First-principles data

When Ni2Cu3 (P-3m1, #164) is calculated with mBEEF (remark: doubtful: it includes the strain energy of another functional's geometry), the heat of formation is 0.3 eV/atom.

We ran HSE06 hybrid DFT on HgGaSbTe (R3m) and found that its heat of formation is -0.3 eV/atom.

We ran SOGGA on Zr2NbS3Te3 (P3m1) (remark: doubtful: it includes the strain energy of another functional's geometry) and found that its heat of formation is -1.0 eV/atom.

We ran vdW-DF on MnPbBaO4 (I4mm, #107) (remark: doubtful: it includes the strain energy of another functional's geometry) and found that its heat of formation is -2.2 eV/atom.

We ran DFT (PBEsol) on Au3Cu2 (R-3m) and found that its heat of formation is 0.0 eV/atom.

We ran HSE06 hybrid DFT on Ni4Y3Ge4 (Immm, #71) and found that its heat of formation is -0.8 eV/atom.

When Al5NiWTi (P2, #3) is calculated with HSE06 hybrid DFT (remark: doubtful: it includes the strain energy of another functional's geometry), the heat of formation is -0.3 eV/atom.

We ran SevenNet-l3i5+D3(BJ) (machine-learned potential) on TaBiO4 (P2/c, #13) and found that its heat of formation is -2.3 eV/atom.

We ran DFT (PBEsol) on Li3SbO4 (I4/mmm, #139) and found that its heat of formation is -1.9 eV/atom.

When IrCuAl2 (Cmme) is calculated with r2SCAN meta-GGA, the heat of formation is -0.7 eV/atom.

We ran MACE-MPA-0 (machine-learned potential) on GaNi4Ca4 (C2/m, #12) and found that its heat of formation is -0.3 eV/atom.

When SrMg2Ag (Cmcm) is calculated with DFT (PBEsol), the heat of formation is -0.2 eV/atom.

We ran optB86b-vdW on Al6RuRh5 (Cmmm, #65) (remark: doubtful: it includes the strain energy of another functional's geometry) and found that its heat of formation is -1.0 eV/atom.

When Cr2W3 (P4/mmm, #123) is calculated with DFT (PBEsol), the heat of formation is 0.1 eV/atom.

We ran DFT-LDA on InAlBSb3 (Cm) (Cm order with 57% unlike pairs) and found that its heat of formation is 0.1 eV/atom.

When Pt3Fe3V2 (Pmmm, #47) is calculated with DFT (PBEsol) (remark: doubtful), the heat of formation is -0.4 eV/atom.

When Co3Al3Si (R-3m) is calculated with HSE06 hybrid DFT, the heat of formation is -0.4 eV/atom.

When In12Fe (Im-3, #204) is calculated with DFT (PBEsol), the heat of formation is 0.1 eV/atom.

When Rh3Mn2Ge (P63/mmc, #194) is calculated with DFT (PBEsol) (remark: not the ground state), the heat of formation is -0.1 eV/atom.

When MnAl2Mg2S6 (C2/m, #12) is calculated with DFT (PBEsol), the heat of formation is -1.1 eV/atom.

We ran PBEsol+D3(BJ) on Bi2MgO6 (Cmmm, #65) (remark: doubtful: it includes the strain energy of another functional's geometry) and found that its heat of formation is -1.2 eV/atom.

When CdBaNH (P63mc, #186) is calculated with r2SCAN meta-GGA (remark: doubtful: two programs disagree under PBEsol), the heat of formation is -0.3 eV/atom.

We ran DFT-LDA on InNa5F8 (R-3m, #166) and found that its heat of formation is -3.0 eV/atom.

When Ti2Zr2Si3GeTe4 (Pm, #6) is calculated with r2SCAN meta-GGA (remark: doubtful: it includes the strain energy of another functional's geometry), the heat of formation is -0.7 eV/atom.

We ran TM on Ga5ZnRu4 (P4/mmm, #123) (remark: doubtful: it includes the strain energy of another functional's geometry) and found that its heat of formation is -0.3 eV/atom.

When Au2In3Sb3P2 (C2/m, #12) is calculated with PET-MAD-S 1.6 (machine-learned potential), the heat of formation is 0.0 eV/atom.

We ran BEEF-vdW on SnNiRhSc (F-43m, #216) and found that its heat of formation is -0.7 eV/atom.

When ZnHg3Pb2S6 (P3m1, #156) is calculated with PET-OMat-S (machine-learned potential), the heat of formation is -0.3 eV/atom.

When Ni4Zr3Sb2As2 (I-42m, #121) is calculated with DFT (PBEsol), the heat of formation is -0.7 eV/atom.

We ran r2SCAN meta-GGA on Pd3Au4FeMn (P-1, #2) (ordered P-1 structure with 100% unlike-atom pairs) and found that its heat of formation is -0.2 eV/atom.

When Pt3Cu4Sn (C2/m) is calculated with PET-OMat-S (machine-learned potential), the heat of formation is -0.2 eV/atom.

We ran PBEsol+D3 on PbRb2I4 (C2/m, #12) (remark: doubtful: it includes the strain energy of another functional's geometry) and found that its heat of formation is -1.4 eV/atom.